W2S5O (space group I4/mmm)
functional: vdW-DF-C09
ΔH<sub>f</sub>: -0.5 eV atom⁻¹

BaSrAl2 (space group Cmcm), (110) surface, 8.8 Å film
functional: HSE06
computed VBM–CBM gap: 0.0 eV

Hf<sub>3</sub>Ni<sub>2</sub>Si<sub>4</sub> (space group C2/m, No. 12)
functional: HSE06
mean atomic volume: 15 Å³/atom

Ti<sub>3</sub>WAl<sub>2</sub>C<sub>2</sub> (space group P3m1, No. 156), silver dopant on a titanium site (site 2 of 3), site fraction 1/12
functional: r²SCAN+SOC
average DOS within approximately ±0.4 eV of the Fermi level: 0.433 states/eV per atom